[PET-OMat-S (machine-learned potential)] TaTi3Si4 in Pmmm: cell volume per atom = 15.0 Å³/atom
[DFT-r2SCAN] Ce2CdSnO6 in R3: cell volume per atom = 15.0 Å³/atom